Compound  Space group  Case  Functional  Remark  Result  experimental value
monoclinic CaSrBa₂Te₄  P2/m, No. 10  -  DFT (PBEsol)  -  atomic volume 37.6 Å³/atom  -
tetragonal PbAg₈  I4/mmm, No. 139  -  r2SCAN meta-GGA  -  atomic volume 18.5 Å³/atom  -
L21 InPd₂Mn  -  -  SevenNet-l3i5 (machine-learned potential)  -  atomic volume 16.5 Å³/atom  -
monoclinic Ag₂Mn₃Ir  Pm, No. 6  biaxially strained by -1% in the (001) plane  DFT (PBEsol)  -  length of lattice vector a 4.581 Å; lattice parameter b 4.476 Å; c 4.795 Å; crystal density 11.01 g/cc; mean nearest-neighbour (NN) spacing 2.623 Å; shortest Ir nearest-neighbour distance 2.588 Å  -
tetragonal Ni₂Pd₂CoFe₅  P4/mmm, No. 123  -  HSE06 hybrid DFT  doubtful: it relaxed to a cell whose proportions differ from the given one's by over 8%  density of states N(E) averaged over approximately EF ± 0.2 eV 0.283 states/eV per atom; spin polarization ratio near the Fermi energy -23.36 %; highest spin moment of any atom 3.544 μB  -
Fe6CoPt2Rh  P4mm  -  r2SCAN meta-GGA  doubtful: it includes the strain energy of another functional's geometry  heat of formation -0.18 eV atom⁻¹  -
monoclinic C₈H₆Se₂  P2₁/c, No. 14  fixed C₈H₆S₂ cell  r2SCAN+D3(BJ)  without LO-TO splitting  highest phonon wavenumber at q = 0 (without LO–TO splitting) 3257 1/cm  -
rhombohedral Ni₃PtS₆  R32, No. 155  -  HSE06 hybrid DFT  doubtful: it includes the strain energy of another functional's geometry  heat of formation -0.26 eV atom⁻¹  -
tetragonal Ir₆AgPt  P4/mmm, No. 123  -  DFT (PBEsol)  -  density of states N(E) averaged over approximately EF ± 0.2 eV 1.490 states/eV per atom; G_VRH 141.9 GPa; Hill-averaged Young's modulus 372.0 GPa; elastic constant C11 481.2 GPa; elastic constant C12 251.8 GPa; elastic constant C13 251.4 GPa  -
cubic SnGaNb₆  Pm-3, No. 200  -  DFT-LDA  -  density of states N(E) averaged over approximately EF ± 0.2 eV 1.544 states/eV per atom  -
monoclinic C₆H₄Br₂S  P2₁/c, No. 14  0.5 GPa  SG4  -  calculated bandgap energy 2.66 eV  -
cubic ZrPbS₃  Pm-3m, No. 221  -  SCAN+rVV10  doubtful  electron effective mass 0.29 m_e  -
NiCu6  C2/m  -1.5% uniaxial strain along [010]  r2SCAN meta-GGA  -  length of lattice vector a 8.347 Å; lattice parameter b 2.480 Å; c 7.622 Å; crystal density 9.318 g/cc; mean nearest-neighbour (NN) spacing 2.480 Å; shortest Ni nearest-neighbour distance 2.480 Å  -
ZnPdAg3  Cm  -  DFT (PBEsol)  -  atomic volume 15.6 Å³/atom  -
rhombohedral lithium metaniobate  R3c, No. 161  -  MACE-MPA-0 (machine-learned potential)  -  heat of formation -2.64 eV atom⁻¹  formation enthalpy -1365.2 kJ/mol (hexagonal, 298 K)
rhombohedral FeZr₃Se₆  R-3, No. 148  -  r2SCAN meta-GGA  -  heat of formation -1.35 eV atom⁻¹  -
tetragonal ZnPb₃S₄  P4/mmm, No. 123  -  PET-MAD-S 1.6 (machine-learned potential)  -  minimum optical phonon frequency ω_min at the Γ point (imaginary modes negative) -157.8 1/cm  -
tetragonal InNiZrLi  P4/nmm, No. 129  -  r2SCAN meta-GGA  -  density of states N(E) averaged over approximately EF ± 0.2 eV 0.427 states/eV per atom  -
trigonal Ti₃S₄SeTe  P3m1, No. 156  -  r2SCAN+D3(BJ)  -  crystal density 4.269 g/cc; mean nearest-neighbour (NN) spacing 2.482 Å; length of lattice vector a 3.473 Å; c 17.81 Å; average Ti-site bond length (6 nearest neighbors) 2.498 Å  -
monoclinic FeTlSe₂  C2/m, No. 12  -3% [010] uniaxial strain, lateral dimensions fixed  HSE03  not the ground state; doubtful: this method may have relaxed the cell to another structure than the given one  density of states N(E) averaged over approximately EF ± 0.2 eV 0.314 states/eV per atom  -
SbNSe  P21/c  -1% biaxial strain in the (001) plane  rev-vdW-DF2  -  hole conductivity effective mass (directional harmonic mean) 0.260 m_e; strain-induced change in total energy 0.502 meV atom⁻¹; mean in-plane stress (negative in compression) -0.099 GPa  -
cubic HfSrGe₂O₆  F-43m, No. 216  -  DFT-LDA  doubtful  hole conductivity effective mass (directional harmonic mean) 1.289 m_e  -
WNi7  P-6m2  -3% uniaxial strain along [1-100]  EAM (force field)  -  strain-induced change in total energy 3.373 meV atom⁻¹; uniaxial stress (+ tensile, − compressive) -3.940 GPa  -
RuIrCo  P3m1  at 12 GPa  BEEF-vdW  -  magnetization M 0.56 μ_B/atom  -